r²SCAN + spin-orbit coupling gives Cl₃KPb (Cmcm, orthorhombic) a band gap Eg including spin-orbit coupling (r2SCAN) of 2.98 eV.
r²SCAN+rVV10 predicts that C₁₃H₉AuCl₃N (P1̄, triclinic) has a cell volume per atom of 11.9 A^3/atom.